First-principles data

| formula | symmetry | method | result |
|---|---|---|---|
| CaYAgGe | F-43m | r²SCAN | free-carrier plasma frequency 3.79 eV; RMS Fermi velocity 6.04 ×10⁵ m/s; bulk resistivity × electron mean free path 22.5 ×10⁻¹⁶ Ω m² |
| Y2Mn3Al9 | Cmcm | r²SCAN | free-carrier plasma frequency 2.17 eV; RMS Fermi velocity 3.15 ×10⁵ m/s; bulk resistivity × electron mean free path 38.9 ×10⁻¹⁶ Ω m²; ħω_p,min 1.91 eV; maximum plasma energy ħω_p 2.45 eV; resistivity–mean free path product along the best axis 27.8 ×10⁻¹⁶ Ω m² |
| PtGa5 | I4/mcm | r²SCAN | free-carrier plasma frequency 4.43 eV; RMS Fermi velocity 10.1 ×10⁵ m/s; bulk resistivity × electron mean free path 26.9 ×10⁻¹⁶ Ω m²; ħω_p,min 2.91 eV; maximum plasma energy ħω_p 6.47 eV; resistivity–mean free path product along the best axis 13.8 ×10⁻¹⁶ Ω m² |
| Zr3Pd2Zn7 | R-3m | r²SCAN | free-carrier plasma frequency 3.45 eV; RMS Fermi velocity 3.73 ×10⁵ m/s; bulk resistivity × electron mean free path 16.3 ×10⁻¹⁶ Ω m²; ħω_p,min 3.32 eV; maximum plasma energy ħω_p 3.70 eV; resistivity–mean free path product along the best axis 14.9 ×10⁻¹⁶ Ω m² |
| Pd2Te | Pnma | r²SCAN | free-carrier plasma frequency 3.74 eV; RMS Fermi velocity 4.62 ×10⁵ m/s; bulk resistivity × electron mean free path 17.7 ×10⁻¹⁶ Ω m²; ħω_p,min 3.14 eV; maximum plasma energy ħω_p 4.35 eV; resistivity–mean free path product along the best axis 14.2 ×10⁻¹⁶ Ω m² |
| YAg4Al8 | I4/mmm | r²SCAN | free-carrier plasma frequency 4.50 eV; RMS Fermi velocity 7.17 ×10⁵ m/s; bulk resistivity × electron mean free path 18.5 ×10⁻¹⁶ Ω m²; ħω_p,min 4.38 eV; maximum plasma energy ħω_p 4.74 eV; resistivity–mean free path product along the best axis 17.0 ×10⁻¹⁶ Ω m² |
| ThCu5Sn | Pnma | r²SCAN | free-carrier plasma frequency 2.11 eV; RMS Fermi velocity 3.04 ×10⁵ m/s; bulk resistivity × electron mean free path 36.6 ×10⁻¹⁶ Ω m²; ħω_p,min 1.55 eV; maximum plasma energy ħω_p 2.41 eV; resistivity–mean free path product along the best axis 29.8 ×10⁻¹⁶ Ω m² |
| Sc2Mn3Ni | P6_3/mmc | r²SCAN | free-carrier plasma frequency 2.47 eV; RMS Fermi velocity 2.12 ×10⁵ m/s; bulk resistivity × electron mean free path 18.4 ×10⁻¹⁶ Ω m²; ħω_p,min 2.41 eV; maximum plasma energy ħω_p 2.59 eV; resistivity–mean free path product along the best axis 16.4 ×10⁻¹⁶ Ω m² |